1. K2Fr4IBr5 (Cm): DFT-PBEsol mean atomic volume 45.7 Å³/atom